[PBEsol] rocksalt silver(I) iodide, S atom occupying an I lattice site, dopant: S, 6.25%: ⟨d_NN⟩ (dopant site, 6-fold coordination) = 2.566 Å, ΔV_atom/V_atom = -1.502 %
[r2SCAN] TaW7N8 in Pm, Bi substituting for W (site 1 of 7), 1 in 14: ⟨d_NN⟩ (dopant site, 6-fold coordination) = 2.850 Å, ΔV_atom/V_atom = 13.62 %
[PBE] TaNb6N7 in P-6m2, F atom occupying a N lattice site (site 2 of 4), dopant: F, 14.3%: ⟨d_NN⟩ (dopant site, 6-fold coordination) = 2.557 Å, ΔV_atom/V_atom = 11.55 %
[PBEsol] Ge5S2Te3 in Cm, Al atom occupying a Ge lattice site (site 5 of 5), dopant: Al, 20%: ⟨d_NN⟩ (dopant site, 6-fold coordination) = 2.860 Å
[PBE] Ba2HfZrO6 in Fm-3m, V substituting for Zr, 14.3% V (remark: doubtful: the cell's symmetry or starting geometry may have kept it from a lower structure): ⟨d_NN⟩ (dopant site, 6-fold coordination) = 2.009 Å
[PBEsol] Ta2Mo2CN3 in P3m1, Bi atom occupying a Mo lattice site (site 1 of 2), dopant: Bi, 25%: ⟨d_NN⟩ (dopant site, 6-fold coordination) = 2.829 Å, ΔV_atom/V_atom = 11.75 %
[PBE] Li2PNO6 in R32, Pt atom occupying a Li lattice site, dopant: Pt, 25% (remark: doubtful): ⟨d_NN⟩ (dopant site, 6-fold coordination) = 2.362 Å
[PBE] K2O in P-3, N substituting for O (6-fold site), 1 in 9: ⟨d_NN⟩ (dopant site, 6-fold coordination) = 3.118 Å, ΔV_atom/V_atom = 3.765 %
[rev-vdW-DF2] tin(II) selenide in I4/mmm, Al atom occupying a Sn lattice site, biaxial ε_∥ = +0.75% on (001), 25% Al: ⟨d_NN⟩ (dopant site, 6-fold coordination) = 2.823 Å, ΔV_atom/V_atom = -4.767 %
[PBE] ScInN2 in C2, Sn atom occupying a Sc lattice site (site 1 of 3), site fraction 1/9 (remark: doubtful): ⟨d_NN⟩ (dopant site, 6-fold coordination) = 2.307 Å
[PBE] K5Cl4Br in R-3m, Sr substituting for K (site 2 of 3), 20% Sr (remark: doubtful): ⟨d_NN⟩ (dopant site, 6-fold coordination) = 3.305 Å, ΔV_atom/V_atom = -0.716 %
[LDA] dichromium pentafluoride in C2/c, Mn atom occupying a Cr lattice site (6-fold site), site fraction 1/8: ⟨d_NN⟩ (dopant site, 6-fold coordination) = 2.105 Å, ΔV_atom/V_atom = 0.348 %
[r2SCAN] TiTa2Nb3N6 in P3m1, Cl atom occupying a N lattice site (site 5 of 6), dopant: Cl, 16.7%: ⟨d_NN⟩ (dopant site, 6-fold coordination) = 2.679 Å, ΔV_atom/V_atom = 18.90 %
[PBEsol] magnesia in R-3m, F atom occupying an O lattice site (site 1 of 4), dopant: F, 12.5%: ⟨d_NN⟩ (dopant site, 6-fold coordination) = 2.373 Å, ΔV_atom/V_atom = 12.58 %
[PBE] Rb2CaSnCl6 in R3, Sr atom occupying a Rb lattice site (site 1 of 2), site fraction 1/6: ⟨d_NN⟩ (dopant site, 6-fold coordination) = 2.930 Å, ΔV_atom/V_atom = 1.021 %
[PBE] Y2Sc2Al3N7 in R-3m, O substituting for N (next to 6 Al), 14.3% O: ⟨d_NN⟩ (dopant site, 6-fold coordination) = 2.282 Å, ΔV_atom/V_atom = 2.281 %
[PBE] AgCrSSe in R3m, Sb atom occupying a Se lattice site, site fraction 1/7: ⟨d_NN⟩ (dopant site, 6-fold coordination) = 2.799 Å, ΔV_atom/V_atom = 1.845 %
[r2SCAN+D3(BJ)] H4CdZnO4 in P2/m, Cu atom occupying a Zn lattice site, site fraction 1/4 (remark: doubtful: the result may have an error that comes from the set-up or the analysis): ⟨d_NN⟩ (dopant site, 6-fold coordination) = 2.147 Å
[LDA] Mg2ZnO3 in P-3m1, Al atom occupying a Zn lattice site, dopant: Al, 25%: ⟨d_NN⟩ (dopant site, 6-fold coordination) = 1.982 Å, ΔV_atom/V_atom = 4.402 %
[PBE] Li2TaNbO6 in R3, Pb atom occupying a Li lattice site (site 1 of 2), site fraction 1/8: ⟨d_NN⟩ (dopant site, 6-fold coordination) = 2.528 Å, ΔV_atom/V_atom = 13.81 %
[LDA] In2GaAl3N6 in P3m1, Se atom occupying a N lattice site (site 6 of 6), dopant: Se, 16.7%: ⟨d_NN⟩ (dopant site, 6-fold coordination) = 2.778 Å, ΔV_atom/V_atom = 22.24 %
[PBEsol] rocksalt silver(I) bromide in Fm-3m, S atom occupying a Br lattice site, site fraction 1/16: ⟨d_NN⟩ (dopant site, 6-fold coordination) = 2.528 Å, ΔV_atom/V_atom = -0.521 %